The band of the antisymmetric Sn-H stretch of SnH3 bonded to Ge (2 modes per cell) at the reacting site after the step SnH4(g) → SnH3* + H* (at the two atoms of one dimer (bare Ge and bare Ge)) on otherwise hydrogen-saturated 2×1 silicon (001) surface (slab model with a cell area of 2.4 nm²) was studied in r2SCAN+rVV10 (remark: not checked against measurements; this method's intensities are noisy on Si and Ge, and weak ones by twofold or more; the product may have lower forms), where its out-of-plane IR intensity per cell equals 27 km/mol.
The band of the bend of CH bonded to two C (the 5th highest in wavenumber of 7 such; one mode per cell) at the reacting site after the step O-H* + SiPh(OMe)3 → O-SiPh(OMe)2* + MeOH on α-cristobalite SiO$_2$(101) with a single-silanol density of 4.9 nm⁻² (slab model with a cell area of 1.6 nm²) was studied in rev-vdW-DF2 (remark: not checked against measurements; the product may have lower forms), where its out-of-plane IR intensity per cell equals 0.0 km/mol.